First-principles data

NbP2 (No. 12); PET-OMAD-S (machine-learned potential); volume: 16 Å³/atom